With RS-DDH, we obtain for Al3SbS4Se2 in #8 a calculated Eg of 3.2 eV.
With HSE06, we obtain for AgHg2Ga in #160 (remark: without LO-TO splitting) a highest optical phonon frequency at Γ of 143 cm⁻¹.